* pyridine adsorbed on AlN(10-10), with one NH2 on each top Al and one H on each top N, coverage 1.08 per nm², intact: r²SCAN+rVV10 (remark: not checked against measurements) adsorption energy (negative if bound) -0.46 eV
* α-cristobalite SiO2(101) slab with single (Q3) silanols at a coverage of 4.9 nm⁻², C atom (in C8H19HfN2O2; bonded to 3 H and C; C-C 1.53 Å; one of 2 alike) of the adsorbed product of the step O-Hf(NEtMe)3* + AcOH → O-Hf(NEtMe)2(OAc)* + HNEtMe (earlier: Hf(NEtMe)4 binds at O-H and loses NEtMe as HNEtMe), coverage 0.61 per nm²: PBEsol ΔSCF on r²SCAN+rVV10 geometries (remark: not checked against measurements; the product may have lower forms) C 1s core-electron binding energy shift (ΔCEBE) relative to C bound to 3 H and C in an isolated AcOH molecule -1.88 eV
* hydrolysis of the Si–O bond of Si(CH3)(OH)2-OSiH3 (a low-k organosilicate cluster model) in aqueous solution, no further explicit waters, etchant at 1 mol/L, an alternative to the lowest path found, direct path with no adduct: ωB97M-V/C-PCM//B3LYP-D4 (remark: this method missed its lab check) largest free energy barrier at 25 °C measured from the reactants or any preceding minimum 152.9 kJ/mol
* the reaction NbI5* → NbI4* + I* on Si-terminated NbSi2(10-12) precovered with 5.2 I per nm², 1.53 nm² cell: r²SCAN+rVV10//rev-vdW-DF2 (remark: the same calculation in rev-vdW-DF2 missed its lab check on clean surfaces' barriers; it may split as it lands; only an estimate, as no saddle converged) activation energy from the adsorbed reactant 0.03 eV